HSE06-D3(BJ) on r2SCAN+rVV10 geometries run on single PtSe2 sheet on a polar monolayer In2Te3 substrate of the α-In2Se3 structure type, 2×2 on √3×√3, rotated 30°, strain on the polar layer, value with P pointing at PtSe2 minus value with P pointing away from it (remark: not checked against measurements) finished: energy difference per unit area (final minus initial) = 1.50 meV Å⁻², change in the vacuum electrostatic potential offset V_top − V_bottom = 2.038 V